Calculated properties

r2SCAN+rVV10 run on ferroelectric Pca2_1 Hf0.5Zr0.5O2(001) film sandwiched between Mo(110) electrodes under short-circuit conditions, 8 cation planes thick, ordered alloy, bcc Mo strained to fit the film, abrupt single-domain model, polarization counted from cubic fluorite, with 1/6 O removed for each outermost cation at its top interface, polarized away from the top interface, planes counted from the interface that the polarization points away from (remark: not checked against measurements) finished: average Bader charge of the cations in cation plane 1 = 2.41 e, average Bader charge of the cations in cation plane 2 = 2.67 e, average Bader charge of the cations in cation plane 3 = 2.67 e, average Bader charge of the cations in cation plane 4 = 2.67 e, average Bader charge of the cations in cation plane 5 = 2.67 e, average Bader charge of the cations in cation plane 6 = 2.67 e
r2SCAN+rVV10 run on ferroelectric Pca2_1 Hf0.5Zr0.5O2(111) film sandwiched between Ru(0001) electrodes under short-circuit conditions, 6 cation planes thick, ordered alloy, hcp Ru strained to fit the film, abrupt single-domain model, polarization counted from cubic fluorite, with Ta in place of all the outermost cations and 1/2 O added for each outermost cation at its top interface, polarized away from the top interface, planes counted from the interface that the polarization points away from (remark: not checked against measurements) finished: average Bader charge of the cations in cation plane 1 = 2.87 e, average Bader charge of the cations in cation plane 2 = 2.67 e, average Bader charge of the cations in cation plane 3 = 2.67 e, average Bader charge of the cations in cation plane 4 = 2.67 e, average Bader charge of the cations in cation plane 5 = 2.67 e, average Bader charge of the cations in cation plane 6 = 2.51 e
r2SCAN+rVV10 run on short-circuited Pt(001)/PbTiO3(001)/Pt(001) capacitor with a tetragonal P4mm film, 17 cation planes thick, ending in PbO, at -3% biaxial strain, fcc Pt strained to fit the film, abrupt single-domain model, planes counted from the interface that the polarization points away from (remark: not checked against measurements) finished: average Bader charge of the cations in cation plane 1 = 1.47 e, average Bader charge of the cations in cation plane 2 = 2.26 e, average Bader charge of the cations in cation plane 3 = 1.43 e, average Bader charge of the cations in cation plane 4 = 2.27 e, average Bader charge of the cations in cation plane 5 = 1.43 e, average Bader charge of the cations in cation plane 6 = 2.26 e